First-principles data

With r2SCAN meta-GGA, we obtain for a Zn atom (bonded to 4 O; to 5 O without the defect; 2.32 Å from the defect) at an O vacancy holding one H (charge -1; as H on metal; the missing O was bonded to 1 In, 1 Ga and 2 Zn; nearest metals Zn at 1.4 Å, Ga at 1.6 Å, Zn at 2.3 Å, In at 2.4 Å and Ga at 3.4 Å) in amorphous phase of In-Ga-Zn-O with 1:3:2 cation stoichiometry (remark: not checked against measurements; a learned potential made the glass; it may ionize in a larger cell; metals trap two of the electrons, and in HSE06 such forms are almost never as stable as charge +1; without the cell's charged background, about 0.2 eV higher per unit of positive charge; with the core hole its sign may differ) an initial-state Zn 1s core-level binding energy shift relative to the Zn average in the defect-free film of 0.39 eV and an initial-state Zn 1s core-level shift (CLS) from the same atom's binding energy in the pristine structure of 0.47 eV.
With r2SCAN meta-GGA, we obtain for a Zn atom (neighbours O at 1.92, 2.00 and 2.06 Å; H at 1.63 Å; nearest metal Zn at 2.58 Å; 1.63 Å from the defect) at an O vacancy holding one H (charge +1; as H on metal; the missing O was bonded to 4 Zn; nearest metals Zn at 1.9 Å, Zn at 2.0 Å, Zn at 2.0 Å, Zn at 2.8 Å and Zn at 3.1 Å) in amorphous In-Zn mixed oxide with a molar In-to-Zn ratio of 1:5 (remark: not checked against measurements; a learned potential made the glass; without the cell's charged background, about 0.2 eV higher per unit of positive charge; with the core hole its sign may differ) an initial-state Zn 1s core-level binding energy shift relative to the Zn average in the defect-free film of 0.86 eV and an initial-state Zn 1s core-level shift (CLS) from the same atom's binding energy in the pristine structure of 0.74 eV.
With r2SCAN meta-GGA, we obtain for a Zn atom (bonded to 3 O and 1 H; to 4 O without the defect; 1.72 Å from the defect) at an O vacancy holding one H (charge +1; as H on metal; the missing O was bonded to 2 In and 2 Zn; nearest metals Zn at 1.8 Å, Zn at 1.9 Å, In at 2.2 Å, In at 2.6 Å and Ga at 3.4 Å) in amorphous phase of In-Ga-Zn-O with 2:1:2 cation stoichiometry (remark: not checked against measurements; a learned potential made the glass; without the cell's charged background, about 0.2 eV higher per unit of positive charge; with the core hole its sign may differ) an initial-state Zn 1s core-level binding energy shift relative to the Zn average in the defect-free film of 1.15 eV and an initial-state Zn 1s core-level shift (CLS) from the same atom's binding energy in the pristine structure of 0.64 eV.
Calculations on a Zn atom (bonded to 4 O; 3.86 Å from the defect) at an O vacancy (charge 0; the missing O was bonded to 1 Ga and 3 Zn; nearest metals Zn at 1.5 Å, Ga at 1.6 Å, Zn at 2.2 Å, Zn at 2.6 Å and Zn at 2.8 Å) in amorphous phase of In-Ga-Zn-O with 1:1:4 cation stoichiometry with r2SCAN meta-GGA (remark: not checked against measurements; a learned potential made the glass; includes a lasting rearrangement of the glass; with the core hole its sign may differ) yield an initial-state Zn 1s core-level binding energy shift relative to the Zn average in the defect-free film of 0.12 eV and an initial-state Zn 1s core-level shift (CLS) from the same atom's binding energy in the pristine structure of -0.03 eV.
With r2SCAN meta-GGA, we obtain for a Zn atom (bonded to 4 O; to 3 O without the defect; 3.43 Å from the defect) at interstitial H (charge +1; as a hydroxyl; nearest metals Ga at 2.3 Å, Zn at 2.5 Å, In at 2.6 Å, Ga at 2.8 Å and Zn at 3.4 Å) in amorphous InGaZnO4 with a low mass density of 5.24 g cm⁻³ (remark: not checked against measurements; a learned potential made the glass; includes a lasting rearrangement of the glass; without the cell's charged background, about 0.2 eV higher per unit of positive charge; with the core hole its sign may differ) an initial-state Zn 1s core-level binding energy shift relative to the Zn average in the defect-free film of 0.18 eV and an initial-state Zn 1s core-level shift (CLS) from the same atom's binding energy in the pristine structure of -0.15 eV.
Calculations on a Zn atom (bonded to 4 O; to 5 O without the defect; 2.04 Å from the defect) at an O vacancy (charge 0; the missing O was bonded to 1 Ga and 3 Zn; nearest metals Ga at 1.4 Å, Zn at 1.7 Å, Zn at 2.0 Å, Zn at 2.2 Å and In at 2.9 Å) in amorphous phase of In-Ga-Zn-O with 1:1:2 cation stoichiometry with r2SCAN meta-GGA (remark: not checked against measurements; a learned potential made the glass; with the core hole its sign may differ) yield an initial-state Zn 1s core-level binding energy shift relative to the Zn average in the defect-free film of 0.42 eV and an initial-state Zn 1s core-level shift (CLS) from the same atom's binding energy in the pristine structure of 0.70 eV.
Calculations on a Zn atom (bonded to 4 O; 3.17 Å from the defect) at interstitial H (charge -1; as a hydroxyl; nearest metals Ga at 2.3 Å, Zn at 2.3 Å, Zn at 2.4 Å, Zn at 2.6 Å and Zn at 2.7 Å) in amorphous Ga-Zn mixed oxide with a molar Ga-to-Zn ratio of 1:2 with r2SCAN meta-GGA (remark: not checked against measurements; a learned potential made the glass; metals trap two of the electrons, and in HSE06 such forms are almost never as stable as charge +1; includes a lasting rearrangement of the glass; without the cell's charged background, about 0.2 eV higher per unit of positive charge; with the core hole its sign may differ) yield an initial-state Zn 1s core-level binding energy shift relative to the Zn average in the defect-free film of -0.01 eV and an initial-state Zn 1s core-level shift (CLS) from the same atom's binding energy in the pristine structure of 0.07 eV.
With r2SCAN meta-GGA, we obtain for a Zn atom (bonded to 4 O; to 5 O without the defect; 3.64 Å from the defect) at interstitial H (charge -1; as a hydroxyl; nearest metals Zn at 2.3 Å, Zn at 2.4 Å, In at 2.7 Å, Zn at 2.7 Å and Zn at 2.8 Å) in amorphous In-Zn mixed oxide with a molar In-to-Zn ratio of 1:3 (remark: not checked against measurements; a learned potential made the glass; it may ionize in a larger cell; metals trap two of the electrons, and in HSE06 such forms are almost never as stable as charge +1; without the cell's charged background, about 0.2 eV higher per unit of positive charge; with the core hole its sign may differ) an initial-state Zn 1s core-level binding energy shift relative to the Zn average in the defect-free film of -0.08 eV and an initial-state Zn 1s core-level shift (CLS) from the same atom's binding energy in the pristine structure of 0.00 eV.
Calculations on a Zn atom (bonded to 5 O; 2.73 Å from the defect) at interstitial H (charge -1; as a hydroxyl; nearest metals Zn at 2.4 Å, Ga at 2.5 Å, Zn at 2.6 Å, Ga at 2.7 Å and Zn at 2.7 Å) in amorphous In-Ga-Zn oxide (In:Ga:Zn = 1:2:1) with r2SCAN meta-GGA (remark: not checked against measurements; a learned potential made the glass; it may ionize in a larger cell; metals trap two of the electrons, and in HSE06 such forms are almost never as stable as charge +1; without the cell's charged background, about 0.2 eV higher per unit of positive charge; with the core hole its sign may differ) yield an initial-state Zn 1s core-level binding energy shift relative to the Zn average in the defect-free film of -0.08 eV and an initial-state Zn 1s core-level shift (CLS) from the same atom's binding energy in the pristine structure of 0.04 eV.
Calculations on a Zn atom (bonded to 4 O; 3.43 Å from the defect) at an O vacancy (charge +2; the missing O was bonded to 3 In and 1 Zn; nearest metals In at 2.2 Å, In at 2.6 Å, Zn at 2.7 Å, In at 2.7 Å and In at 3.3 Å) in amorphous phase of In-Ga-Zn-O with 2:1:1 cation stoichiometry with r2SCAN meta-GGA (remark: not checked against measurements; a learned potential made the glass; includes a lasting rearrangement of the glass; without the cell's charged background, about 0.2 eV higher per unit of positive charge; with the core hole its sign may differ) yield an initial-state Zn 1s core-level binding energy shift relative to the Zn average in the defect-free film of -0.11 eV and an initial-state Zn 1s core-level shift (CLS) from the same atom's binding energy in the pristine structure of 0.27 eV.
With r2SCAN meta-GGA, we obtain for a Zn atom (bonded to 4 O; 3.13 Å from the defect) at interstitial H (charge -1; as H on metal; nearest metals Zn at 1.7 Å, Zn at 1.8 Å, In at 2.1 Å, Zn at 3.1 Å and Zn at 3.7 Å) in amorphous In-Zn mixed oxide with a molar In-to-Zn ratio of 1:2 (remark: not checked against measurements; a learned potential made the glass; usually not the lowest form at this charge; without the cell's charged background, about 0.2 eV higher per unit of positive charge; with the core hole its sign may differ) an initial-state Zn 1s core-level binding energy shift relative to the Zn average in the defect-free film of 0.24 eV and an initial-state Zn 1s core-level shift (CLS) from the same atom's binding energy in the pristine structure of -0.22 eV.
Calculations on a Zn atom (bonded to 4 O; to 5 O without the defect; 2.38 Å from the defect) at interstitial H (charge -1; as a hydroxyl; nearest metals In at 2.3 Å, Zn at 2.4 Å, In at 2.6 Å, In at 2.7 Å and In at 3.4 Å) in amorphous phase of In-Ga-Zn-O with 4:1:1 cation stoichiometry with r2SCAN meta-GGA (remark: not checked against measurements; a learned potential made the glass; it may ionize in a larger cell; metals trap two of the electrons, and in HSE06 such forms are almost never as stable as charge +1; includes a lasting rearrangement of the glass; without the cell's charged background, about 0.2 eV higher per unit of positive charge; with the core hole its sign may differ) yield an initial-state Zn 1s core-level binding energy shift relative to the Zn average in the defect-free film of 0.65 eV and an initial-state Zn 1s core-level shift (CLS) from the same atom's binding energy in the pristine structure of 0.13 eV.
Calculations on a Zn atom (bonded to 5 O; 3.51 Å from the defect) at interstitial H (charge -1; as H on metal; nearest metals In at 1.8 Å, Zn at 1.9 Å, Ga at 2.7 Å, In at 2.9 Å and In at 3.3 Å) in amorphous In-Ga-Zn oxide (In:Ga:Zn = 3:1:1) with r2SCAN meta-GGA (remark: not checked against measurements; a learned potential made the glass; usually not the lowest form at this charge; without the cell's charged background, about 0.2 eV higher per unit of positive charge; with the core hole its sign may differ) yield an initial-state Zn 1s core-level binding energy shift relative to the Zn average in the defect-free film of -0.23 eV and an initial-state Zn 1s core-level shift (CLS) from the same atom's binding energy in the pristine structure of 0.09 eV.
Calculations on a Zn atom (bonded to 5 O; 3.86 Å from the defect) at interstitial H (charge -1; as H on metal; nearest metals Zn at 1.7 Å, Zn at 1.8 Å, In at 2.2 Å, Zn at 3.3 Å and Zn at 3.3 Å) in amorphous In-Zn oxide (In:Zn = 1:1) with r2SCAN meta-GGA (remark: not checked against measurements; a learned potential made the glass; usually not the lowest form at this charge; includes a lasting rearrangement of the glass; without the cell's charged background, about 0.2 eV higher per unit of positive charge; with the core hole its sign may differ) yield an initial-state Zn 1s core-level binding energy shift relative to the Zn average in the defect-free film of -0.40 eV and an initial-state Zn 1s core-level shift (CLS) from the same atom's binding energy in the pristine structure of -0.02 eV.
With r2SCAN meta-GGA, we obtain for a Zn atom (bonded to 3 O and 1 H; to 3 O without the defect; 1.95 Å from the defect) at interstitial H (charge -1; as H on metal; nearest metals Zn at 1.6 Å, Zn at 1.8 Å, Zn at 1.9 Å, Zn at 3.3 Å and Zn at 3.4 Å) in amorphous Ga-Zn mixed oxide with a molar Ga-to-Zn ratio of 1:5 (remark: not checked against measurements; a learned potential made the glass; usually not the lowest form at this charge; without the cell's charged background, about 0.2 eV higher per unit of positive charge; with the core hole its sign may differ) an initial-state Zn 1s core-level binding energy shift relative to the Zn average in the defect-free film of 0.10 eV and an initial-state Zn 1s core-level shift (CLS) from the same atom's binding energy in the pristine structure of -0.45 eV.
Calculations on a Zn atom (bonded to 4 O; 2.68 Å from the defect) at an O vacancy holding two H (charge +2; as one H on metal and a hydroxyl; the missing O was bonded to 2 Ga and 1 Zn; nearest metals Ga at 1.7 Å, Ga at 2.1 Å, Zn at 2.2 Å, Zn at 3.3 Å and Zn at 3.5 Å) in amorphous Ga-Zn mixed oxide with a molar Ga-to-Zn ratio of 1:1 with r2SCAN meta-GGA (remark: not checked against measurements; a learned potential made the glass; without the cell's charged background, about 0.2 eV higher per unit of positive charge; with the core hole its sign may differ) yield an initial-state Zn 1s core-level binding energy shift relative to the Zn average in the defect-free film of 0.34 eV and an initial-state Zn 1s core-level shift (CLS) from the same atom's binding energy in the pristine structure of -0.07 eV.
Calculations on a Zn atom (bonded to 4 O; 2.46 Å from the defect) at interstitial H (charge +1; as a hydroxyl; nearest metals Zn at 2.4 Å, Zn at 2.5 Å, Ga at 2.6 Å, In at 2.7 Å and In at 2.8 Å) in amorphous In-Ga-Zn oxide (In:Ga:Zn = 4:2:3) with r2SCAN meta-GGA (remark: not checked against measurements; a learned potential made the glass; without the cell's charged background, about 0.2 eV higher per unit of positive charge; with the core hole its sign may differ) yield an initial-state Zn 1s core-level binding energy shift relative to the Zn average in the defect-free film of -0.15 eV and an initial-state Zn 1s core-level shift (CLS) from the same atom's binding energy in the pristine structure of 0.15 eV.
Calculations on a Zn atom (bonded to 4 O; 3.27 Å from the defect) at an O vacancy holding one H (charge +1; as H on metal; the missing O was bonded to 1 In and 2 Ga; nearest metals Ga at 2.0 Å, In at 2.0 Å, Ga at 2.4 Å, Ga at 3.5 Å and Zn at 3.5 Å) in amorphous phase of In-Ga-Zn-O with 2:3:1 cation stoichiometry with r2SCAN meta-GGA (remark: not checked against measurements; a learned potential made the glass; without the cell's charged background, about 0.2 eV higher per unit of positive charge; with the core hole its sign may differ) yield an initial-state Zn 1s core-level binding energy shift relative to the Zn average in the defect-free film of 0.23 eV and an initial-state Zn 1s core-level shift (CLS) from the same atom's binding energy in the pristine structure of -0.04 eV.
Calculations on a Zn atom (bonded to 4 O; 2.78 Å from the defect) (the lower in shift of 2 such) at interstitial H (charge +1; as a hydroxyl; nearest metals Zn at 2.5 Å, In at 2.5 Å, Zn at 2.8 Å, In at 2.8 Å and Zn at 2.8 Å) in amorphous phase of In-Ga-Zn-O with 1:3:6 cation stoichiometry with r2SCAN meta-GGA (remark: not checked against measurements; a learned potential made the glass; without the cell's charged background, about 0.2 eV higher per unit of positive charge; with the core hole its sign may differ) yield an initial-state Zn 1s core-level binding energy shift relative to the Zn average in the defect-free film of -0.11 eV and an initial-state Zn 1s core-level shift (CLS) from the same atom's binding energy in the pristine structure of 0.03 eV.